With r2SCAN+rVV10, we obtain for Ce-substituted Pca2₁ Hf$_{0.5}$Zr$_{0.5}$O$_2$, 12.5% of cation sites ((111) film at 0% biaxial strain, one quasi-random Hf14Zr14Ce4O64 cell) a volumetric mass density of 8.053 g/cm³ and an effective IR-active phonon frequency of 291 cm-1.
Calculations on an O atom (bonded to 2 In and 2 Ga; 3.10 Å from the defect) at an O vacancy holding one H (charge -1; as H on metal; the missing O was bonded to 3 In; nearest metals In at 1.6 Å, In at 1.9 Å, In at 2.1 Å, Zn at 3.0 Å and Zn at 3.3 Å) in a-InGaZnO$_4$ at a low density of 4.75 g/cm³ with LAK on r2SCAN geometries (remark: such values missed their lab check; a learned potential made the glass; it may ionize in a larger cell; metals trap two of the electrons, and in HSE06 such forms are almost never as stable as charge +1) yield a nuclear quadrupole coupling constant C_Q of ¹⁷O of -2.28 MHz.
Calculations on a Si•(O₂Si) dangling bond near the Si(111)/SiO$_2$ boundary (1.4 Å into the amorphous SiO2 from interface 1, total charge 0, reaction: Si• + NH3 → Si-NH2 + H) with HISS (remark: one path at one site in one model; the released atom ends up bonded, not free; an end point may not be fully relaxed; the path dips below its end; not checked against measurements) yield a ΔE$_{FS}$ vs. DB⁰ + NH$_3$(g) of -0.71 eV.
Calculations on *MoO(OH)I$_2$ → *MoO$_2$I$_2$ + *H over Mo(111) with harmonic transition-state theory on optB88-vdW//rev-vdW-DF2 (remark: the same calculation in rev-vdW-DF2 missed its lab check on barriers; the barrier may be far too high, as the path may not begin at the reactant's lowest pose) yield a log10 of the forward rate coefficient in s⁻¹ at 200 °C of -4.3, a log10 of the forward rate coefficient in s⁻¹ at 300 °C of -1.3 and a log10 of the forward rate coefficient in s⁻¹ at 400 °C of 0.8.